Calculated properties

When the (110) face of CuTaO3 in C2/m, no. 12 (O-terminated, with O and Cu beneath) is calculated with DFT (r2SCAN), the surface relaxation Δz of the outer O atoms (relative to the slab center, outward positive) is 0.11 Å. We ran r²SCAN with HSE06 band edges on interstitial O in CdSO4·H2O in P21/c, no. 14 and found that its unpaired electron number in the q = +1 state is 1, its unpaired electron number in the q = 0 state is 0.00, its unpaired electron number in the q = -1 state is 1 and its unpaired electron number in the q = -2 state is 0.00. We ran r²SCAN with HSE06 band edges on Al on Zn's site in SrZnAsF in P4/nmm (in the growth that favours it most) (remark: further charges may be stable) and found that its formation energy with the Fermi level at midgap is 0.07 eV. We ran r²SCAN with HSE06 band edges on interstitial O in RbGaCr2O8 in C2/m, no. 12 (remark: further charges may be stable) and found that its ZPL energy for electron capture by the +1 charge state is 2.05 eV, its Franck-Condon shift dFC for capture of an electron by a center of charge +1 is 1.08 eV, its PL peak position for radiative electron capture by the +1 charge state is 0.97 eV and its emission FWHM at 300 K for electron capture in charge state +1 is 0.72 eV.